Computed values

rhombohedral Y₂N (R3̄m), (112̄0) face, t_film = 8.7 Å
functional: PBEsol
average DOS within approximately ±0.2 eV of the Fermi level: 1.015 states/eV per atom